Relaxed structures from a DFT study of Si on Sb's site at the Ga core of the 90° Shockley partial in GaSb (F-43m)

They can include metastable forms and reference structures, such as a clean host or a free molecule. Learned potentials proposed many of the starting structures, and made any amorphous part.

The defect in the dipole's cell (Ga288Sb287Si, charge +1), relaxed in r2SCAN:
576
Lattice="21.2393 -21.3152 0.0118 23.7565 21.3152 -0.032 0 0 17.3492" pbc="T T T"
Sb 22.12 -18.204 0.014
Ga 24.599 -17.307 0.015
Sb 24.486 -14.65 0.011
Sb 16.971 -14.633 0.012
Ga 19.48 -13.743 0.014
Ga 26.955 -13.72 0.006
Sb 11.884 -11.089 0.022
Sb 19.441 -11.079 0.01
Sb 26.919 -11.078 0.002
Ga 21.951 -10.201 0.007
Sb 29.426 -7.568 -0.004
Sb 21.981 -7.539 0.007
Ga 24.489 -6.654 0.002
Ga 31.918 -6.709 0.017
Ga 9.316 -6.611 0.017
Ga 16.979 -6.611 0.01
Sb 31.965 -4.057 0.016
Sb 24.606 -3.992 0.003
Sb 9.235 -3.941 0.018
Sb 17.09 -3.946 0.027
Ga 4.154 -3.103 0.018
Ga 19.64 -3.096 -0.006
Ga 27.116 -3.099 -0.005
Sb 19.961 -0.448 0.038
Ga 1.233 0.452 0.032
Ga 22.481 0.454 -0.005
Sb 22.848 3.099 -0.002
Sb 38.349 3.062 0.006
Sb 15.526 3.185 0.017
Ga 17.993 4.043 0.014
Ga 25.372 4.008 -0.004
Ga 40.845 4.021 -0.009
Sb 33.099 6.606 0.023
Sb 18.075 6.678 0.008
Sb 25.502 6.666 -0.002
Ga 28.024 7.548 0.002
Ga 35.628 7.529 -0.005
Ga 20.556 7.559 -0.001
Sb 13.127 10.172 -0.013
Sb 20.581 10.207 0.003
Sb 28.069 10.214 -0.001
Ga 15.613 11.036 0.026
Ga 23.067 11.106 -0.006
Ga 30.586 11.102 0.013
Sb 23.028 13.764 -0.009
Sb 30.566 13.775 -0.004
Ga 18.058 14.567 -0.014
Ga 25.521 14.656 -0.011
Sb 25.413 17.316 -0.018
Ga 20.405 18.18 -0.016
Sb 3.777 -0.446 0.096
Ga 8.626 0.441 0.085
Ga 33.072 3.911 0.069
Sb 15.585 13.675 0.067
Ga 34.465 -3.264 0.188
Ga 15.093 0.604 0.472
Sb 34.984 -0.684 0.697
Ga 12.727 0.641 1.357
Sb 37.625 -0.661 1.919
Sb 13.284 -3.816 2.006
Sb 11.883 3.128 2.036
Sb 30.628 -11.105 2.148
Ga 13.188 -6.511 2.094
Ga 15.892 -2.812 2.136
Sb 31.099 -0.501 2.12
Sb 23.714 -0.443 2.149
Ga 26.266 0.459 2.09
Ga 42.514 0.472 2.139
Ga 7.038 4.053 2.128
Ga 14.3 4.12 2.143
Ga 9.421 7.581 2.105
Ga 24.126 18.193 2.148
Sb 18.387 -18.191 2.18
Ga 20.878 -17.29 2.183
Sb 20.749 -14.636 2.179
Sb 28.189 -14.624 2.158
Ga 15.655 -13.787 2.18
Ga 23.243 -13.753 2.176
Sb 15.651 -11.097 2.172
Sb 23.198 -11.097 2.172
Ga 33.129 -10.295 2.163
Ga 18.173 -10.196 2.18
Ga 25.689 -10.203 2.174
Ga 10.629 -10.149 2.193
Sb 33.115 -7.668 2.166
Sb 25.713 -7.551 2.17
Sb 18.211 -7.522 2.186
Sb 10.65 -7.448 2.179
Ga 28.207 -6.676 2.162
Ga 20.738 -6.646 2.176
Sb 5.462 -3.967 2.194
Sb 20.854 -3.983 2.182
Sb 28.3 -4.019 2.163
Ga 38.004 -3.277 2.168
Ga 30.795 -3.16 2.188
Ga 23.381 -3.094 2.167
Ga 7.974 -3.025 2.226
Ga 18.651 0.371 2.191
Ga 5.09 0.458 2.247
Sb 19.128 3.036 2.169
Sb 4.598 3.101 2.173
Sb 26.633 3.105 2.15
Ga 36.933 3.863 2.167
Ga 21.615 3.973 2.166
Ga 29.204 3.968 2.159
Sb 21.759 6.637 2.166
Sb 29.298 6.643 2.162
Sb 36.884 6.573 2.157
Sb 14.355 6.737 2.172
Ga 16.851 7.546 2.175
Ga 31.842 7.51 2.205
Ga 24.256 7.551 2.166
Sb 16.856 10.183 2.19
Sb 24.306 10.215 2.165
Sb 31.875 10.207 2.179
Ga 19.334 11.078 2.171
Ga 26.811 11.112 2.165
Sb 19.293 13.728 2.17
Sb 26.792 13.778 2.161
Ga 21.769 14.632 2.161
Ga 29.301 14.681 2.167
Sb 21.654 17.288 2.151
Sb 23.778 20.853 2.158
Ga 35.59 -6.822 2.275
Si 16.364 -0.412 2.253
Sb 34.286 3.009 2.291
Sb 35.56 -4.189 2.376
Sb 7.682 -0.361 2.411
Ga 33.545 0.443 2.612
Sb 12.719 -0.381 3.898
Ga 12.079 -2.968 4.212
Sb 41.228 -0.465 4.245
Ga 29.866 0.445 4.24
Ga 38.652 0.453 4.2
Ga 10.684 4.098 4.225
Sb 24.479 -14.654 4.345
Sb 16.968 -14.646 4.343
Ga 19.479 -13.755 4.345
Ga 26.959 -13.769 4.34
Sb 19.444 -11.092 4.342
Sb 26.905 -11.122 4.338
Ga 29.389 -10.257 4.323
Ga 21.953 -10.21 4.34
Ga 14.395 -10.146 4.328
Sb 29.381 -7.624 4.33
Sb 21.986 -7.55 4.337
Sb 14.415 -7.45 4.299
Ga 31.881 -6.856 4.334
Ga 24.489 -6.655 4.336
Ga 16.954 -6.571 4.34
Sb 31.881 -4.238 4.331
Sb 24.605 -3.998 4.329
Sb 17.035 -3.894 4.326
Ga 27.109 -3.109 4.327
Sb 27.376 -0.454 4.299
Ga 15.277 0.354 4.255
Ga 1.253 0.461 4.328
Ga 22.494 0.451 4.342
Sb 15.457 3.063 4.275
Sb 22.861 3.1 4.328
Sb 38.318 3.097 4.32
Sb 8.212 3.216 4.326
Ga 17.928 3.974 4.318
Ga 25.387 4.004 4.32
Ga 40.842 4.008 4.308
Sb 18.045 6.63 4.341
Sb 10.657 6.729 4.262
Sb 25.516 6.669 4.326
Ga 20.531 7.525 4.332
Ga 35.629 7.514 4.335
Ga 13.135 7.586 4.338
Ga 28.039 7.561 4.325
Sb 13.122 10.212 4.343
Sb 20.567 10.18 4.334
Sb 28.092 10.235 4.327
Ga 23.052 11.089 4.334
Ga 30.614 11.145 4.337
Sb 23.017 13.748 4.33
Sb 30.626 13.834 4.328
Ga 18.057 14.59 4.348
Ga 25.508 14.641 4.326
Sb 25.39 17.299 4.319
Ga 20.412 18.197 4.315
Sb 22.127 -18.201 4.351
Ga 24.605 -17.303 4.352
Sb 11.885 -11.099 4.353
Ga 9.393 -6.497 4.356
Sb 39.219 -4.075 4.362
Sb 9.418 -3.787 4.357
Ga 4.123 -3.118 4.351
Ga 19.607 -3.072 4.35
Sb 3.763 -0.457 4.351
Sb 19.936 -0.423 4.376
Sb 30.432 3.062 4.355
Sb 33.092 6.596 4.405
Ga 15.623 11.024 4.367
Sb 15.605 13.653 4.407
Ga 34.29 -3.292 4.542
Ga 33.054 3.899 4.465
Ga 8.81 0.648 4.676
Sb 33.799 -0.698 5.067
Ga 11.1 0.636 5.695
Sb 31.145 -0.674 6.26
Sb 37.666 -0.507 6.433
Ga 42.493 0.458 6.418
Sb 11.83 3.132 6.378
Ga 9.429 7.57 6.448
Sb 18.359 -18.202 6.514
Ga 20.858 -17.305 6.518
Sb 20.736 -14.647 6.518
Sb 28.187 -14.616 6.524
Ga 23.234 -13.766 6.517
Ga 15.702 -13.736 6.511
Sb 15.673 -11.064 6.493
Sb 23.187 -11.108 6.512
Sb 30.631 -11.107 6.491
Ga 33.12 -10.262 6.523
Ga 10.625 -10.164 6.522
Ga 18.192 -10.181 6.504
Ga 25.678 -10.22 6.504
Sb 25.695 -7.57 6.506
Sb 33.111 -7.633 6.531
Sb 10.639 -7.468 6.521
Sb 18.224 -7.515 6.492
Ga 28.189 -6.714 6.502
Ga 20.75 -6.65 6.503
Ga 13.173 -6.544 6.489
Sb 28.251 -4.07 6.503
Sb 5.435 -4 6.51
Sb 20.876 -3.991 6.496
Sb 13.226 -3.852 6.47
Ga 30.741 -3.277 6.48
Ga 37.963 -3.173 6.51
Ga 7.934 -3.05 6.505
Ga 23.4 -3.098 6.5
Ga 15.825 -2.998 6.538
Sb 23.728 -0.448 6.499
Ga 26.24 0.477 6.485
Sb 4.597 3.116 6.511
Sb 19.125 3.085 6.499
Sb 26.612 3.119 6.499
Ga 14.321 3.979 6.451
Ga 21.632 3.981 6.494
Ga 29.164 4.004 6.493
Ga 37.039 3.991 6.527
Ga 7.05 4.064 6.519
Sb 14.338 6.635 6.483
Sb 21.762 6.645 6.501
Sb 29.281 6.668 6.504
Sb 36.95 6.661 6.502
Ga 16.823 7.513 6.508
Ga 24.263 7.544 6.496
Ga 31.817 7.545 6.541
Sb 16.848 10.158 6.532
Sb 24.306 10.206 6.499
Sb 31.862 10.227 6.515
Ga 19.331 11.051 6.503
Ga 26.811 11.096 6.497
Sb 19.303 13.699 6.501
Sb 26.781 13.76 6.493
Ga 21.768 14.639 6.497
Ga 29.288 14.654 6.491
Sb 21.659 17.301 6.488
Ga 24.132 18.205 6.488
Sb 23.802 20.869 6.464
Ga 35.598 -6.809 6.581
Sb 35.568 -4.177 6.649
Sb 7.349 -0.432 6.609
Ga 18.672 0.437 6.569
Ga 4.867 0.456 6.553
Sb 34.519 3.061 6.635
Sb 16.068 -0.337 6.695
Ga 35.238 0.488 6.945
Sb 11.065 -0.414 8.211
Ga 11.729 -3.01 8.546
Ga 30.128 0.449 8.541
Sb 14.446 -7.508 8.637
Sb 27.539 -0.456 8.588
Sb 41.388 -0.467 8.626
Ga 38.903 0.435 8.553
Sb 30.469 3.091 8.634
Ga 10.694 4.08 8.56
Sb 10.65 6.708 8.615
Ga 13.139 7.539 8.647
Sb 22.119 -18.204 8.689
Ga 24.598 -17.307 8.688
Sb 24.486 -14.65 8.685
Sb 16.971 -14.633 8.686
Ga 19.48 -13.743 8.687
Ga 26.955 -13.72 8.68
Sb 11.882 -11.093 8.695
Sb 19.44 -11.078 8.681
Sb 26.919 -11.078 8.677
Ga 14.405 -10.187 8.668
Ga 21.951 -10.202 8.68
Ga 29.412 -10.213 8.659
Sb 29.426 -7.567 8.672
Sb 21.982 -7.541 8.678
Ga 24.49 -6.654 8.676
Ga 31.919 -6.709 8.693
Ga 9.311 -6.62 8.69
Ga 16.984 -6.638 8.672
Sb 31.965 -4.057 8.691
Sb 39.209 -4.105 8.655
Sb 9.223 -3.953 8.691
Sb 17.104 -3.977 8.663
Sb 24.608 -3.992 8.674
Ga 4.154 -3.103 8.692
Ga 19.654 -3.107 8.672
Ga 27.118 -3.098 8.668
Sb 20.007 -0.459 8.67
Ga 1.234 0.452 8.706
Ga 22.518 0.456 8.656
Sb 8.27 3.109 8.662
Sb 22.855 3.103 8.669
Sb 38.348 3.063 8.68
Sb 15.526 3.227 8.675
Ga 33.071 3.91 8.743
Ga 18.004 4.048 8.669
Ga 25.378 4.01 8.669
Ga 40.845 4.021 8.665
Sb 33.097 6.605 8.697
Sb 18.074 6.683 8.68
Sb 25.503 6.667 8.672
Ga 28.025 7.547 8.676
Ga 35.627 7.526 8.669
Ga 20.557 7.561 8.671
Sb 13.129 10.17 8.659
Sb 20.581 10.209 8.677
Sb 28.067 10.212 8.673
Ga 15.613 11.036 8.699
Ga 23.067 11.107 8.668
Ga 30.584 11.099 8.686
Sb 15.586 13.675 8.741
Sb 23.028 13.764 8.665
Sb 30.561 13.77 8.67
Ga 18.058 14.568 8.66
Ga 25.521 14.656 8.663
Sb 25.412 17.316 8.657
Ga 20.406 18.181 8.659
Sb 3.777 -0.446 8.769
Ga 8.598 0.433 8.756
Ga 34.465 -3.265 8.863
Ga 14.958 0.663 8.984
Sb 34.984 -0.684 9.371
Ga 12.671 0.655 10.006
Sb 37.625 -0.661 10.593
Sb 13.233 -3.857 10.679
Sb 11.881 3.144 10.703
Sb 28.189 -14.623 10.832
Ga 23.243 -13.753 10.85
Sb 15.65 -11.101 10.846
Sb 23.198 -11.096 10.846
Sb 30.628 -11.105 10.824
Ga 33.131 -10.3 10.838
Ga 25.688 -10.202 10.848
Sb 33.116 -7.671 10.841
Sb 25.712 -7.549 10.844
Ga 28.207 -6.674 10.837
Ga 13.177 -6.547 10.77
Sb 28.3 -4.018 10.838
Ga 38.004 -3.277 10.843
Ga 23.391 -3.095 10.841
Ga 15.861 -3.045 10.813
Sb 31.096 -0.5 10.795
Sb 23.725 -0.444 10.822
Ga 26.274 0.459 10.765
Ga 42.517 0.473 10.814
Sb 4.595 3.101 10.847
Sb 19.152 3.101 10.845
Sb 26.635 3.106 10.825
Ga 36.932 3.861 10.842
Ga 21.647 3.997 10.841
Ga 29.205 3.967 10.834
Ga 7.034 4.054 10.8
Ga 14.295 4.133 10.809
Sb 29.297 6.642 10.837
Sb 36.883 6.571 10.831
Sb 14.357 6.746 10.847
Sb 21.768 6.654 10.841
Ga 16.853 7.549 10.85
Ga 9.421 7.581 10.78
Ga 24.265 7.56 10.841
Sb 24.309 10.221 10.84
Ga 19.336 11.08 10.846
Ga 26.814 11.115 10.84
Sb 19.294 13.729 10.845
Sb 26.792 13.779 10.836
Ga 21.769 14.633 10.836
Ga 29.301 14.681 10.842
Sb 21.655 17.289 10.826
Ga 24.126 18.194 10.824
Sb 23.781 20.855 10.833
Sb 18.387 -18.19 10.854
Ga 20.878 -17.288 10.858
Sb 20.748 -14.634 10.853
Ga 15.655 -13.79 10.855
Ga 10.625 -10.16 10.868
Ga 18.174 -10.203 10.854
Sb 10.639 -7.462 10.854
Sb 18.212 -7.53 10.858
Ga 20.739 -6.655 10.85
Sb 5.46 -3.968 10.869
Sb 20.865 -3.991 10.856
Ga 30.795 -3.16 10.862
Ga 7.97 -3.027 10.902
Sb 16.405 -0.427 10.914
Ga 18.899 0.444 10.87
Ga 5.082 0.457 10.923
Ga 31.841 7.506 10.88
Sb 16.858 10.185 10.865
Sb 31.871 10.202 10.853
Ga 35.59 -6.822 10.95
Sb 34.285 3.008 10.966
Sb 35.56 -4.19 11.05
Sb 7.67 -0.364 11.087
Ga 33.542 0.442 11.286
Sb 12.68 -0.377 12.545
Ga 12.081 -2.976 12.903
Sb 41.229 -0.465 12.919
Ga 29.864 0.445 12.918
Ga 38.653 0.453 12.875
Ga 10.678 4.096 12.901
Sb 10.658 6.727 12.936
Sb 22.127 -18.201 13.026
Ga 24.605 -17.302 13.027
Sb 24.479 -14.653 13.02
Sb 16.968 -14.646 13.019
Ga 19.479 -13.753 13.021
Ga 26.959 -13.767 13.014
Sb 11.883 -11.104 13.03
Sb 19.443 -11.09 13.02
Sb 26.905 -11.121 13.012
Ga 29.389 -10.257 12.998
Ga 14.394 -10.154 13.005
Ga 21.953 -10.211 13.015
Sb 21.986 -7.552 13.014
Sb 29.38 -7.624 13.005
Sb 14.414 -7.46 12.978
Ga 31.882 -6.857 13.009
Ga 24.488 -6.655 13.011
Ga 16.96 -6.603 13.025
Ga 9.393 -6.5 13.032
Sb 31.88 -4.238 13.005
Sb 39.219 -4.076 13.037
Sb 24.606 -3.998 13.007
Sb 17.05 -3.931 13.034
Sb 9.417 -3.788 13.033
Ga 4.124 -3.117 13.027
Ga 19.622 -3.085 13.021
Ga 27.11 -3.108 13.003
Sb 3.765 -0.457 13.031
Sb 27.373 -0.453 12.979
Ga 1.254 0.461 13.006
Ga 22.533 0.452 13.029
Sb 15.447 3.098 12.959
Sb 22.867 3.104 13.008
Sb 30.432 3.061 13.031
Sb 38.318 3.097 12.995
Sb 8.207 3.22 13
Ga 17.933 3.977 13.012
Ga 25.393 4.005 12.997
Ga 40.842 4.008 12.983
Sb 18.043 6.634 13.019
Sb 25.518 6.67 13.002
Ga 20.531 7.527 13.01
Ga 35.628 7.511 13.011
Ga 13.136 7.581 13.019
Ga 28.041 7.562 13.001
Sb 13.122 10.208 13.02
Sb 20.567 10.181 13.009
Sb 28.092 10.236 13.003
Ga 15.623 11.022 13.043
Ga 23.052 11.09 13.01
Ga 30.614 11.145 13.012
Sb 23.017 13.749 13.005
Sb 30.625 13.834 13.003
Ga 18.057 14.59 13.023
Ga 25.508 14.641 13.002
Sb 25.391 17.299 12.994
Ga 20.412 18.197 12.989
Sb 19.985 -0.437 13.092
Ga 15.164 0.425 13.079
Ga 33.054 3.898 13.141
Sb 33.091 6.594 13.081
Sb 15.605 13.651 13.082
Ga 34.29 -3.292 13.217
Ga 8.787 0.651 13.354
Sb 33.798 -0.698 13.741
Ga 11.072 0.642 14.361
Sb 31.146 -0.675 14.936
Sb 37.666 -0.507 15.107
Ga 42.493 0.458 15.094
Sb 11.826 3.13 15.053
Ga 9.43 7.567 15.124
Sb 23.801 20.869 15.139
Sb 18.36 -18.202 15.189
Ga 20.858 -17.304 15.193
Sb 20.736 -14.647 15.194
Sb 28.187 -14.614 15.199
Ga 23.234 -13.765 15.192
Ga 15.703 -13.736 15.187
Sb 15.673 -11.064 15.172
Sb 23.187 -11.108 15.188
Sb 30.631 -11.109 15.165
Ga 33.12 -10.262 15.198
Ga 10.626 -10.164 15.198
Ga 18.192 -10.181 15.186
Ga 25.678 -10.22 15.179
Sb 25.695 -7.57 15.181
Sb 33.111 -7.634 15.205
Sb 10.64 -7.467 15.197
Sb 18.224 -7.515 15.186
Ga 20.75 -6.65 15.18
Ga 28.189 -6.714 15.176
Ga 13.174 -6.544 15.167
Sb 28.25 -4.07 15.179
Sb 5.438 -3.999 15.186
Sb 20.876 -3.993 15.178
Sb 13.229 -3.852 15.156
Ga 30.74 -3.277 15.154
Ga 37.963 -3.174 15.184
Ga 23.399 -3.098 15.177
Ga 7.938 -3.05 15.184
Ga 15.828 -3.003 15.231
Sb 23.728 -0.449 15.199
Ga 4.87 0.458 15.234
Ga 26.24 0.477 15.171
Sb 4.596 3.117 15.186
Sb 19.122 3.083 15.189
Sb 26.613 3.119 15.178
Ga 14.317 3.974 15.156
Ga 21.63 3.981 15.173
Ga 29.164 4.004 15.17
Ga 37.039 3.991 15.202
Ga 7.048 4.066 15.196
Sb 14.338 6.632 15.169
Sb 21.762 6.644 15.178
Sb 29.281 6.668 15.18
Sb 36.95 6.66 15.178
Ga 16.822 7.511 15.19
Ga 24.263 7.544 15.171
Ga 31.817 7.546 15.216
Sb 16.846 10.156 15.208
Sb 24.306 10.206 15.175
Sb 31.863 10.228 15.19
Ga 19.33 11.05 15.179
Ga 26.811 11.096 15.172
Sb 19.302 13.698 15.175
Sb 26.782 13.76 15.168
Ga 21.767 14.639 15.172
Ga 29.289 14.655 15.167
Sb 21.658 17.3 15.163
Ga 24.132 18.205 15.162
Ga 35.598 -6.809 15.255
Sb 35.567 -4.177 15.324
Sb 7.353 -0.433 15.299
Ga 18.673 0.435 15.257
Sb 34.519 3.061 15.31
Sb 16.072 -0.346 15.436
Ga 35.238 0.487 15.619
Sb 11.105 -0.397 16.887
Ga 11.748 -3 17.245
Ga 30.129 0.449 17.217
Ga 38.903 0.434 17.227
Ga 10.7 4.074 17.246
Ga 14.406 -10.18 17.344
Ga 29.412 -10.214 17.333
Sb 14.448 -7.499 17.317
Sb 39.209 -4.105 17.329
Sb 27.542 -0.457 17.268
Sb 41.387 -0.468 17.3
Sb 8.271 3.113 17.337
Sb 30.47 3.091 17.31
Sb 10.65 6.704 17.291
Ga 13.138 7.541 17.328
